Simulation summary

Crystal	Symmetry	Functional	Remark	Energy of mixing from BaZn2Al5 and BaZn2Ga5 in the Immm structure [meV/atom]
BaZn2Al2Ga3	Cm, #8	HSE06	doubtful: it includes the strain energy of another functional's geometry	-6.176